DFT results

crystal, space group, case, method, d_min(N-Al) [angstrom], d_min(N-Ta) [angstrom], d(N–nearest occupied ideal Al site) [angstrom], separation between the nitrogen atom and the closest vacant tantalum lattice site [angstrom]
Ta2AlC (tantalum aluminum carbide), No. 194, "one N atom captured by the Ta monovacancy, N coordination: 3 Al + 1 Ta", DFT (r2SCAN), 1.85, 2.06, 1.78, 2.3